- Mg3CdTe4 (space group P-43m), Nb on Mg's site, an ordered alloy: DD-RSH-CAM distance from the Nb atom to its nearest neighbour, Te (charge +2) 2.68 Å, displacement of the Nb atom from the lattice site (charge +2) 0.01 Å, distance from the Nb atom to its nearest neighbour, Te (charge +1) 2.74 Å, displacement of the Nb atom from the lattice site (charge +1) 0.01 Å, distance from the Nb atom to its nearest neighbour, Te (charge 0) 2.82 Å, displacement of the Nb atom from the lattice site (charge 0) 0.16 Å